First-principles data

[DFT-r2SCAN] Ba3LaRh2O9 (space group P-3m1, no. 164): shear modulus = 58.7 GPa, Young's modulus = 154 GPa, Poisson ratio = 0.31, density = 6.80 g/cm³, hydrostatic bulk modulus = 133 GPa, universal anisotropy index = 0.13
[DFT-r2SCAN] Sc3CuZn3Si2 (space group P-62m, no. 189): shear modulus = 77.4 GPa, Young's modulus = 187 GPa, Poisson ratio = 0.21, density = 5.15 g/cm³, hydrostatic bulk modulus = 107 GPa, universal anisotropy index = 0.23
[DFT-r2SCAN] CaAl2Ge2O8 (space group P-3, no. 147): shear modulus = 42.1 GPa, Young's modulus = 111 GPa, Poisson ratio = 0.32, density = 3.43 g/cm³, hydrostatic bulk modulus = 99.5 GPa, universal anisotropy index = 0.46
[DFT-r2SCAN] CaSc3Se4 (space group Cmmm, no. 65): shear modulus = 45.3 GPa, Young's modulus = 114 GPa, Poisson ratio = 0.25, density = 4.73 g/cm³, hydrostatic bulk modulus = 77.2 GPa, universal anisotropy index = 1.2